We ran RPBE ΔSCF on r²SCAN+rVV10 geometries on an Al atom (in C2H6Al; bonded to 2 C, and to 4 W of the surface) of the adsorbed product of the step AlMe3 → AlMe2* + Me* on bare W(110) (coverage 0.88 per nm²) (remark: not checked against measurements; the product may have lower forms) and found that its core-level Al 2p3/2 binding-energy shift (relative to Al bonded to 3 C in gaseous AlMe3, after adding the adsorbate-free surface's work function) is -2.35 eV.
When oxygen interstitial (O_i) in a-InGaZnO₄ quenched at a rate of 3 K/ps (charge 0, as a peroxide ion, with O bonded to Ga at 2.02 Å, In at 2.22 Å, and O bonded to In at 2.16 Å, In at 2.24 Å) is calculated with r2SCAN (remark: a learned potential made the glass), the O–O bond length is 1.482 Å, the wavenumber of the highest harmonic normal mode of the defect in a frozen host is 874 cm^-1 and the mean Bader atomic charge Q_B of the specified O atoms is -0.70 e.
When a surface Ta atom (bonded to 5 N, and to F of the adsorbate; 0.5 Å below the adsorbate-free surface's top heavy atom; one of 4 alike) beside reacted SF6 (split into F2S (on Ta) and 4 × F (on Ta)) on bare cubic TaN(100), distorted (coverage 0.65 per nm²) is calculated with RPBE ΔSCF on r²SCAN+rVV10 geometries (remark: its lab check passed, but had no case like this; the thin slab distorts; the surface is metastable, as it has a lower form; the slab is probably too thin, so it may be 0.4 eV off; other products may be lower), the Ta 4f7/2 binding energy shift relative to the substrate peak is 0.23 eV.
When polar o-HfO₂ with 6.25% of the cations replaced by Ni and 3.12% of the O sites left vacant as compensation (stress-free, Hf₃₀Ni₂O₆₂ SQS supercell, one configuration) is calculated with r²SCAN+rVV10, the average low-frequency dielectric constant at constant strain is 20.5, the κ along the long axis a (static, fixed strain) is 18.3, the static dielectric tensor component ε_22 at constant strain is 21.3 and the low-frequency dielectric constant along [001], the polar axis, at constant strain is 21.9.
We ran PBEsol on r²SCAN+rVV10 geometries on a Pca2_1 Hf₀.₅Zr₀.₅O₂(111) ferroelectric capacitor with Au(111) electrodes under short-circuit boundary conditions (6 cation layers thick, ordered alloy, fcc Au strained to match the film, abrupt interfaces, single domain, polarization relative to cubic fluorite) (remark: the same calculation in r2SCAN+rVV10 missed its lab check; the electrode is strained by up to 7.2%; an electrode reconstructed; includes any change in the interface's bonding) and found that its Δφ_Bn on switching P from pointing toward the electrode to pointing away from it is 0.33 eV.
We ran r²SCAN on HSE06 geometries on B on Si's site next to interstitial Mn in diamond cubic Si (Fd-3m) (charge +1, spin 5/2, about C3v symmetry, nucleus: Si with 4 Si at 2.35 to 2.47 Å and 1 Mn at 2.48 Å, 2.48 Å from the atom with the most spin, mean of 3 alike) and found that its spin density integrated over the atom's Voronoi cell is 0.089 electrons.
We ran r²SCAN+rVV10 on tetramethylethylenediamine adsorbed on hydroxylated α-Al2O3(0001), with 15.3 bridging OH per nm² (coverage 0.73 per nm², intact) and found that its q_ads (Bader, net) is 0.07 e and its ΔE_vac on adsorption is -0.05 eV.
When Mo(C₆H₆)₂ adsorbate on TiN(111) capped with a saturated NH layer in place of the next N layer (1.08 intact molecules per nm²) is calculated with r²SCAN+rVV10 (remark: an idealized termination), the q_ads (Bader, net) is -0.01 e and the adsorbate-induced work function change is 0.05 eV.
When Hf on the Zr sublattice at the 180° domain boundary on (100) in polar orthorhombic ZrO₂ (Pca2_1, No. 29) (tetragonal order retained and polar layers in registry across the DW, defect charge 0, site (0, 0, 0) of the nonpolar reference cell, 1 defect/51 Å² of DW, DW propagation by intra-tetrahedral O displacement) is calculated with PBEsol on r²SCAN+rVV10 geometries (remark: not checked against measurements; the fixed cell favours places midway through a step; depends on the cell's width), the energy barrier for the domain wall to step through the defect in the easier direction is 0.244 eV, the E_a for the wall step through the defect, harder direction is 0.244 eV, the ΔE_barrier for the DW to pass the defect, overall, easier direction is 0.248 eV and the overall migration barrier of the domain wall past the defect in the harder direction is 0.249 eV.
We ran non-spin-polarized r²SCAN+rVV10//rev-vdW-DF2 in VASP on the reaction CHNH* → CNH* + H* on δ-Ni2Si(100) (remark: the same calculation in rev-vdW-DF2 missed its lab check; these minima needn't be the lowest) and found that its forward barrier height from the neighbouring reactant-side minimum to the transition state is 0.054 eV and its reverse reaction barrier, E_b,rev, from the minimum reached by downhill relaxation from the TS to the product side is 0.374 eV.
When the Σ11 (441)/(-2-25)[1-10] asymmetric tilt grain boundary in rock-salt MgO is calculated with PBEsol (remark: not checked against measurements), the grain boundary energy is 2.515 J m⁻².
When CO adsorbed on the Ru(0001) surface precovered with 9.8 × 10^14 O atoms/cm² (1.02 nm² surface supercell) is calculated with rev-vdW-DF2 (remark: this method missed its lab check on clean surfaces), the binding energy to the surface (negative if bound) is -1.76 eV and the shift in adsorption energy vs. the clean surface (positive if weaker) is 0.27 eV.
When cleavage through a sheet of Ta on Al sites in the (111) plane of Al (Fm-3m) (3.63 Ta per nm² or 1 per 4 primitive cells of the plane, neutral cell, cut between atomic planes 2.30 Å apart) is calculated with r2SCAN (remark: not checked against measurements), the relaxed work of separation W_sep (both surfaces combined) is 2.12 J m⁻².
We ran r²SCAN+rVV10 on one HF molecule in hydrogenated amorphous silicon carbide (SiC:H) with 42% H (modelled as Si40C44H60) (at one cell's lowest site, centred 2.49 Å from the nearest atom of the undisturbed glass, closest contact H to H 1.59 Å, at rest) (remark: the glass is a bond-switching model) and found that its net charge of the molecule from Bader analysis is -0.05 e, its molecular bond length d is 0.946 Å, its maximum displacement d_max of any glass atom is 0.10 Å and its ΔE_strain of the amorphous host is 0.02 eV.
We ran ωB97M-V/SMD//B3LYP-D4 on Si cluster model Si(SiH₃)F₂-H undergoing Si-H oxidation by aqueous HO₂⁻ (stepwise oxidative pathway, 1 M etchant, 3 added explicit waters) (remark: this method missed its lab check; probably too high, as this functional overestimates saddles with a long O-O bond) and found that its free energy of the second transition state (H–O bond forming, Si–H and O–O bonds breaking, hydrogen transfer) with respect to the isolated reactants at 25 °C is 22.7 kJ/mol.
When wurtzite AlN with Ca on 4.17% of the cation sites and Hf on 4.17% of the cation sites (stress-free, one quasi-random Al44Ca2Hf2N48 cell) is calculated with HSE06, the longitudinal acoustic velocity along c (open circuit) is 9.86 km s⁻¹.